Calculated properties

- CH3CH(CH2)CH3 adlayer on the Al-terminated RuAl (100) facet, slab cell with a surface area of 1.07 nm²: rev-vdW-DF2 φ (coverage 3.7 nm⁻²) 4.02 eV, mean Bader partial charge summed over each adsorbate, at 3.7 adsorbates per square nanometer -0.78 e, φ (coverage 4.7 nm⁻²) 4.29 eV, mean Bader partial charge summed over each adsorbate, at 4.7 adsorbates per square nanometer -0.76 e, φ (coverage 5.6 nm⁻²) 4.22 eV, mean Bader partial charge summed over each adsorbate, at 5.6 adsorbates per square nanometer -0.75 e
- layer of O adatoms on the (211) surface of Ir, slab cell with a surface area of 1.09 nm²: rev-vdW-DF2 φ (coverage 0.9 nm⁻²) 5.70 eV, mean Bader partial charge summed over each adsorbate, at 0.9 adsorbates per square nanometer -0.75 e, φ (coverage 3.7 nm⁻²) 6.24 eV, mean Bader partial charge summed over each adsorbate, at 3.7 adsorbates per square nanometer -0.72 e, φ (coverage 5.5 nm⁻²) 6.39 eV, mean Bader partial charge summed over each adsorbate, at 5.5 adsorbates per square nanometer -0.72 e
- an adlayer of MoCp on Mo(111), 1.55 nm² cell: rev-vdW-DF2 φ (coverage 4.5 nm⁻²) 3.86 eV, mean Bader partial charge summed over each adsorbate, at 4.5 adsorbates per square nanometer -0.28 e
- an adlayer of C2H4 on Al/Rh-terminated RhAl(110), 1.01 nm² cell: rev-vdW-DF2 (remark: a forced packing, past saturation) φ (coverage 6.9 nm⁻²) 3.41 eV, mean Bader partial charge summed over each adsorbate, at 6.9 adsorbates per square nanometer -0.31 e, φ (coverage 7.9 nm⁻²) 3.10 eV, mean Bader partial charge summed over each adsorbate, at 7.9 adsorbates per square nanometer -0.34 e
- CO adlayer on the Si-terminated Mo5Si3 (110) facet, slab cell with a surface area of 1.01 nm²: rev-vdW-DF2 (remark: a forced packing, past saturation) φ (coverage 12.9 nm⁻²) 6.36 eV, mean Bader partial charge summed over each adsorbate, at 12.9 adsorbates per square nanometer -0.52 e, φ (coverage 14.9 nm⁻²) 6.41 eV, mean Bader partial charge summed over each adsorbate, at 14.9 adsorbates per square nanometer -0.53 e
- atomic O adlayer on Si-terminated TiSi(210) (b < c < a), slab cell with a surface area of 0.97 nm²: rev-vdW-DF2 (remark: the surface itself rearranges; at best metastable in rev-vdW-DF2; lies above a mixture of thinner and denser layers in rev-vdW-DF2; may be far too high, as forms that rebuild the surface were set aside) φ (coverage 17.4 nm⁻²) 5.62 eV, mean Bader partial charge summed over each adsorbate, at 17.4 adsorbates per square nanometer -1.40 e
- cubic Ag in Fm-3m, suspended (110)-oriented film, 3.05 nm in thickness,, 21 monolayers: r2SCAN (remark: this method missed its lab check on elements' work functions) work function 4.11 eV
- Al single atom + V_S(top) in free-standing 1H-TaS2 monolayer, relaxed adsorption geometry, approach from above, periodic sheet of 47 atoms: rev-vdW-DF2 φ on the metal-atom side 5.60 eV
- Ag(100) substrate with a pseudomorphic Co coating, 3 ML: r2SCAN+rVV10 work function Φ 4.05 eV, d_min between first-ML atoms and substrate Ag 2.70 Å, first-layer Bader charge per atom 0.10 e, surface-layer spin moment per atom, magnitude, from Hirshfeld analysis 1.97 μB, surface-layer d-band centre with respect to the Fermi level -1.60 eV
- tetragonal Al3Ti in I4/mmm, suspended 0.61 nm diameter [110]-oriented nanowire, D022 structure, 10 atoms per repeat, as Al7Ti3: PBEsol on rescaled r2SCAN geometries (remark: this method missed its lab check on elements' work functions) work function 3.94 eV
- single Co atom on freestanding 1H-NbS2 monolayer with an S divacancy formed by removing the top and bottom S atoms of one column, adatom at its adsorption site, supercell with 46 sheet atoms: rev-vdW-DF2 φ on the metal-atom side 5.99 eV
- an adlayer of SiH3 on Si-terminated Mo3Si(110), 1.35 nm² cell: rev-vdW-DF2 (remark: lies above a mixture of thinner and denser layers in rev-vdW-DF2) φ (coverage 7.4 nm⁻²) 4.59 eV, mean Bader partial charge summed over each adsorbate, at 7.4 adsorbates per square nanometer -0.14 e
- H-covered Pt(111) at a coverage of 15.0 H atoms/nm², starting from the clean surface, 0.80 nm² slab cell: r2SCAN+rVV10 (remark: a rebuilt layer, which a real surface needn't reach; r2SCAN+rVV10's magnetism here may be an artefact; this method missed its lab check on level shifts) work function Φ 5.11 eV, Δφ vs. the unmodified surface -0.69 eV
- θ-CuAl2(001) slab with Al termination and a CN adsorbate layer, slab cell with a surface area of 1.46 nm²: rev-vdW-DF2 (remark: the surface itself rearranges; lies above a mixture of thinner and denser layers in rev-vdW-DF2) φ (coverage 5.5 nm⁻²) 4.87 eV, φ (coverage 8.2 nm⁻²) 4.98 eV, mean Bader partial charge summed over each adsorbate, at 8.2 adsorbates per square nanometer -1.83 e
- methylcyclopentadienyl (MeCp) adlayer on the (0001) face of ruthenium, slab cell with a surface area of 1.59 nm²: rev-vdW-DF2 φ (coverage 2.5 nm⁻²) 3.59 eV, mean Bader partial charge summed over each adsorbate, at 2.5 adsorbates per square nanometer -0.48 e, φ (coverage 3.1 nm⁻²) 3.70 eV, mean Bader partial charge summed over each adsorbate, at 3.1 adsorbates per square nanometer -0.44 e, φ (coverage 4.4 nm⁻²) 3.53 eV, mean Bader partial charge summed over each adsorbate, at 4.4 adsorbates per square nanometer -0.43 e
- rearranged form of bare C54-TiSi2(001), after adsorbing 0.6 H per nm², 1.57 nm² slab cell: rev-vdW-DF2//r2SCAN+rVV10 work function Φ 4.53 eV, Δφ vs. the unmodified surface -0.06 eV
- an adlayer of Me-amd on Al/Co-terminated CoAl(110), 1.6 nm² cell, Me-amd: N,N'-dimethylacetamidinate: rev-vdW-DF2 φ (coverage 3.1 nm⁻²) 2.74 eV, mean Bader partial charge summed over each adsorbate, at 3.1 adsorbates per square nanometer -0.73 e, φ (coverage 3.8 nm⁻²) 2.27 eV, mean Bader partial charge summed over each adsorbate, at 3.8 adsorbates per square nanometer -0.82 e
- one Cs atom on free-standing graphene with a six-atom hole (one ring) whose 6 rim atoms are replaced by O, where it lands, in a periodic sheet of 66 atoms: r2SCAN+rVV10 φ on the metal-atom side 2.65 eV
- layer of B adatoms on the (110) surface of W, slab cell with a surface area of 1.14 nm²: rev-vdW-DF2 (remark: lies above a mixture of thinner and denser layers in rev-vdW-DF2) φ (coverage 2.6 nm⁻²) 5.21 eV, mean Bader partial charge summed over each adsorbate, at 2.6 adsorbates per square nanometer -0.52 e, φ (coverage 10.5 nm⁻²) 5.46 eV, mean Bader partial charge summed over each adsorbate, at 10.5 adsorbates per square nanometer -0.41 e, φ (coverage 14.1 nm⁻²) 5.64 eV, mean Bader partial charge summed over each adsorbate, at 14.1 adsorbates per square nanometer -0.35 e
- V(100) substrate with a pseudomorphic Hf coating, 2 ML: r2SCAN+rVV10 (remark: the slab's magnetism may be an artefact) work function Φ 4.30 eV, d_min between first-ML atoms and substrate V 2.92 Å, surface-layer spin moment per atom, magnitude, from Hirshfeld analysis 0.56 μB, surface-layer d-band centre with respect to the Fermi level 1.70 eV
- initially bare NiSi(010), in the setting Pnma, whose b is the shortest axis, after adsorbing 10.6 Cl per nm², 1.13 nm² cell: RPBE//r2SCAN+rVV10 (remark: a rebuilt layer, which a real surface needn't reach; the starting surface has a lower form) work function Φ 5.18 eV, Δφ vs. the unmodified surface 0.63 eV
- orthorhombic IrSi in Pnma, suspended (001)-oriented film, 0.63 nm in thickness,, 8 atomic layers, Si termination top and bottom, bulk-truncated d_12(Si–Ir) = 0.89 Å: r2SCAN (remark: this method missed its lab check on elements' work functions) work function 5.01 eV
- Cl-covered Cu(111) at a coverage of 18.2 Cl atoms/nm², starting from the clean surface, 0.66 nm² slab cell: rev-vdW-DF2//r2SCAN+rVV10 (remark: a rebuilt layer, which a real surface needn't reach; r2SCAN+rVV10 missed its lab check on level shifts; r2SCAN+rVV10's magnetism here may be an artefact) work function Φ 6.02 eV, Δφ vs. the unmodified surface 0.96 eV
- adlayer of ZrCp on Si-terminated ZrSi2(021) (axes c < a < b), slab cell with a surface area of 1.53 nm²: rev-vdW-DF2 (remark: lies above a mixture of thinner and denser layers in rev-vdW-DF2) φ (coverage 4.6 nm⁻²) 3.45 eV, mean Bader partial charge summed over each adsorbate, at 4.6 adsorbates per square nanometer 0.57 e
- cubic RhSi in P213, suspended 1.15 nm diameter [100]-oriented nanowire, wire stoichiometry Rh19Si19, 38 atoms in the 1D unit cell: r2SCAN (remark: this method missed its lab check on elements' work functions) work function 4.74 eV
- adlayer of MoCp on Mo/Si-terminated tetragonal MoSi2(110), slab cell with a surface area of 1.61 nm²: rev-vdW-DF2 (remark: at best metastable in rev-vdW-DF2; a forced packing, past saturation; lies above a mixture of thinner and denser layers in rev-vdW-DF2) φ (coverage 5.0 nm⁻²) 3.53 eV, mean Bader partial charge summed over each adsorbate, at 5.0 adsorbates per square nanometer 0.03 e
- Ag(100) substrate with a pseudomorphic Ti coating, 3 ML: r2SCAN+rVV10 work function Φ 4.13 eV, d_min between first-ML atoms and substrate Ag 2.92 Å, surface-layer spin moment per atom, magnitude, from Hirshfeld analysis 1.02 μB, surface-layer d-band centre with respect to the Fermi level 1.24 eV
- cubic Ta in Im-3m, suspended 0.46 nm diameter [100]-oriented nanowire, periodic cell containing 3 atoms: r2SCAN (remark: this method missed its lab check on elements' work functions; magnetic here, unlike the bulk, perhaps spuriously) work function 3.72 eV
- Cp-covered Al/Ni-terminated NiAl(110), slab cell with a surface area of 0.94 nm²: rev-vdW-DF2 φ (coverage 4.3 nm⁻²) 3.94 eV, mean Bader partial charge summed over each adsorbate, at 4.3 adsorbates per square nanometer -0.67 e, φ (coverage 5.3 nm⁻²) 4.28 eV, mean Bader partial charge summed over each adsorbate, at 5.3 adsorbates per square nanometer -0.65 e
- pseudomorphic nickel on the bare (100) face of cubic-phase TaN, 3 ML: r2SCAN+rVV10 (remark: includes a change of the substrate itself; a soft, vacancy-free slab, unlike the real crystal; the slab's layers can slide, which moves energies by 0.2 eV) work function Φ 4.19 eV, d_min between first-ML atoms and substrate N 1.95 Å, first-layer Bader charge per atom -0.14 e, surface-layer spin moment per atom, magnitude, from Hirshfeld analysis 1.14 μB, surface-layer d-band centre with respect to the Fermi level -2.14 eV
- tetragonal Mo2N in I41/amd, suspended 0.48 nm diameter [001]-oriented nanowire, wire stoichiometry Mo8N4, 12 atoms in the 1D unit cell: RPBE on rescaled r2SCAN geometries (remark: this method missed its lab check on elements' work functions) work function 3.38 eV
- Rh in Fm-3m, free-standing 0.19 nm thick (100) film, 1 atomic layer: PBEsol on rescaled r2SCAN geometries (remark: this method missed its lab check on elements' work functions) work function 5.56 eV